compound	symmetry	method	result
ScPdSn	P-62m	r2SCAN	elastic tensor component C11 192 GPa; elastic tensor component C12 84.8 GPa; elastic tensor component C13 86.9 GPa; elastic tensor component C33 135 GPa; elastic tensor component C44 66.3 GPa
Zn4Y	Cmcm, no. 63	r2SCAN	elastic tensor component C44 45.2 GPa; elastic tensor component C55 47.9 GPa; elastic tensor component C66 36.3 GPa
Pd6Sr2P3	P-62m, no. 189	r2SCAN	elastic tensor component C11 170 GPa; elastic tensor component C12 82.4 GPa; elastic tensor component C13 79.2 GPa; elastic tensor component C33 175 GPa; elastic tensor component C44 48.4 GPa
Sr5N2Se2	C2/m, no. 12	r2SCAN+rVV10	elastic tensor component C44 32.9 GPa; elastic tensor component C55 34.5 GPa; elastic tensor component C66 33.1 GPa; elastic tensor component C15 0.2 GPa; elastic tensor component C25 -7.3 GPa; elastic tensor component C35 13.2 GPa
Co4CaO8	C2/m, no. 12	r2SCAN+U	elastic tensor component C11 258 GPa; elastic tensor component C12 85.5 GPa; elastic tensor component C13 198 GPa; elastic tensor component C22 451 GPa; elastic tensor component C23 117 GPa; elastic tensor component C33 320 GPa
V5GaC2	Immm	r2SCAN	elastic tensor component C11 380 GPa; elastic tensor component C12 146 GPa; elastic tensor component C13 134 GPa; elastic tensor component C22 433 GPa; elastic tensor component C23 144 GPa; elastic tensor component C33 417 GPa
ScCoIr2B2	Cmmm	r2SCAN	elastic tensor component C44 162 GPa; elastic tensor component C55 141 GPa; elastic tensor component C66 154 GPa
CrWB2	Amm2, no. 38	r2SCAN	elastic tensor component C11 557 GPa; elastic tensor component C12 173 GPa; elastic tensor component C13 158 GPa; elastic tensor component C22 510 GPa; elastic tensor component C23 184 GPa; elastic tensor component C33 539 GPa
GaMnBiO5	Pbam, no. 55	r2SCAN+U	elastic tensor component C44 63.0 GPa; elastic tensor component C55 88.7 GPa; elastic tensor component C66 84.4 GPa
Al7Mn5Sc	Imm2, no. 44	r2SCAN	elastic tensor component C11 186 GPa; elastic tensor component C12 42.4 GPa; elastic tensor component C13 17.4 GPa; elastic tensor component C22 204 GPa; elastic tensor component C23 28.1 GPa; elastic tensor component C33 234 GPa
MoScO2	C2/c, no. 15	r2SCAN+U	elastic tensor component C44 80.6 GPa; elastic tensor component C55 44.6 GPa; elastic tensor component C66 38.0 GPa; elastic tensor component C15 32.1 GPa; elastic tensor component C25 5.9 GPa; elastic tensor component C35 -13.1 GPa
Pt3Sc2Sr	P4/mmm, no. 123	r2SCAN	elastic tensor component C11 138 GPa; elastic tensor component C12 89.5 GPa; elastic tensor component C13 76.5 GPa; elastic tensor component C33 175 GPa; elastic tensor component C44 37.2 GPa; elastic tensor component C66 46.9 GPa